Calculated properties

When the reaction Al(CH3)(Cp)* → Al(Cp)* + CH3* on Al/Ir-terminated IrAl(110) is calculated with harmonic transition-state theory on optB88-vdW//rev-vdW-DF2 (remark: the same calculation in rev-vdW-DF2 missed its lab check on barriers; an adsorbate's ring lies on the surface, and has nearly left its metal), the log₁₀ of the forward rate constant kf (s⁻¹) at 200 °C is -2.6, the log₁₀ of the forward rate constant kf (s⁻¹) at 300 °C is 0.1 and the log₁₀ of the forward rate constant kf (s⁻¹) at 400 °C is 2.0. When the reaction W(CH3)6* → W(CH3)5* + CH3* on Si-terminated tetragonal WSi2(112) precovered with 6.4 Cl per nm² (cell cross-section 1.24 nm^2) is calculated with harmonic transition-state theory on RPBE//rev-vdW-DF2 (remark: the surface itself rearranges; an adsorbed state may be short-lived; only a state on top of the layer, and a chemisorbed one may have been missed; the layer has a lower arrangement that the search missed; the layer rearranges into a higher form than its reference, and a lower one may exist; may include a further rebuilding of the surface; no saddle, as the path falls straight to the products; may be too fast, as any rise to the separated fragments isn't counted; further bonds break past the saddle; the reactant is unbound in this method, so this means little), the log₁₀ of the forward rate constant kf (s⁻¹) at 200 °C is 1.5, the log₁₀ of the forward rate constant kf (s⁻¹) at 300 °C is 3.2 and the log₁₀ of the forward rate constant kf (s⁻¹) at 400 °C is 4.4. We ran harmonic transition-state theory on optB88-vdW//rev-vdW-DF2 on the reaction Ru(Me-amd)2(CO)2* → Ru(Me-amd)2(CO)* + CO* on Ru(0001) precovered with 1.3 Me-amd per nm² (1.59 nm² cell, Me-amd: N,N'-dimethylacetamidinate) (remark: the same calculation in rev-vdW-DF2 missed its lab check on clean surfaces' barriers; the search may have missed a lower arrangement of the layer; may be too fast, as any rise to the separated fragments isn't counted) and found that its log₁₀ of the forward rate constant kf (s⁻¹) at 200 °C is 11.1, its log₁₀ of the forward rate constant kf (s⁻¹) at 300 °C is 11.6, its log₁₀ of the forward rate constant kf (s⁻¹) at 400 °C is 11.8 and its log10 of the reactive uptake coefficient at 300 °C, excluding site blocking by the layer is 0.0. When the reaction Mo(CH2CHCH2)Cp(CO)2* → Mo(cyclo[CCHCHCHCH])(CH2CHCH2)(CO)2* + H* on Mo(111) is calculated with harmonic transition-state theory on r²SCAN+rVV10//rev-vdW-DF2 (remark: the same calculation in rev-vdW-DF2 missed its lab check on barriers), the log₁₀ of the forward rate constant kf (s⁻¹) at 400 °C is 9.4 and the lg(k_rev/s⁻¹) at 300 °C, site-normalised, unit coverages is 5.8. We ran harmonic transition-state theory on rev-vdW-DF2 on the reaction Ir(C2H4)2(Cp)* + O* → Ir(cyclo[CCHCHCHCH])(C2H4)2* + OH* on Ir(211) precovered with 7.7 O per nm² (cell cross-section 1.82 nm^2) (remark: this method missed its lab check on clean surfaces' barriers; the barrier may be too high, as the path starts above the reactants' lowest state; may be too fast, as any rise to the separated fragments isn't counted) and found that its 200 °C forward rate constant per site at unit coverages, log10(k/s⁻¹) is 1.9, its 300 °C forward rate constant per site at unit coverages, log10(k/s⁻¹) is 3.8 and its 400 °C forward rate constant per site at unit coverages, log10(k/s⁻¹) is 5.2. When the reaction Rh(C2H4)2(Cp)* → Rh(C2H4)2* + (Cp)* on Rh(111) precovered with 5.1 O per nm² (cell cross-section 1.57 nm^2) is calculated with harmonic transition-state theory on optB88-vdW//rev-vdW-DF2 (remark: the same calculation in rev-vdW-DF2 missed its lab check on clean surfaces' barriers; only an estimate, as no saddle converged; may be too fast, as any rise to the separated fragments isn't counted), the log₁₀ of the forward rate constant kf (s⁻¹) at 200 °C is 2.0, the log₁₀ of the forward rate constant kf (s⁻¹) at 300 °C is 3.8 and the log₁₀ of the forward rate constant kf (s⁻¹) at 400 °C is 5.0. When the reaction of adsorbed 1-dimethylamino-2-propoxide with H2O2* to form adsorbed 1-dimethylamino-2-propanol and OOH* on Ni(111) (Hdmap: 1-dimethylamino-2-propanol, dmap: 1-dimethylamino-2-propoxide) is calculated with harmonic transition-state theory on RPBE//rev-vdW-DF2 (remark: close to its periodic image, so may depend on the cell's size; no saddle was found on the path; a reactant or product has no intact minimum; further bonds break past the saddle), the 200 °C forward rate constant per site at unit coverages, log10(k/s⁻¹) is 8.5, the 300 °C forward rate constant per site at unit coverages, log10(k/s⁻¹) is 9.3 and the 400 °C forward rate constant per site at unit coverages, log10(k/s⁻¹) is 9.9. When the reaction Ni(CH2CHCH2)(Cp)* → Ni(cyclo[CCHCHCHCH])(CH2CHCH2)* + H* on Ni-terminated δ-Ni2Si(100) (axes b < a < c) precovered with 22.9 Ni per nm² (1.05 nm² cell) is calculated with harmonic transition-state theory on RPBE//rev-vdW-DF2 (remark: an adsorbate's ring lies on the surface, and has nearly left its metal; an adsorbed state may be short-lived; the program warned about an electronic state; may be too fast, as any rise to the separated fragments isn't counted), the log₁₀ of the forward rate constant kf (s⁻¹) at 200 °C is 5.8, the log₁₀ of the forward rate constant kf (s⁻¹) at 300 °C is 7.0 and the log₁₀ of the forward rate constant kf (s⁻¹) at 400 °C is 7.9.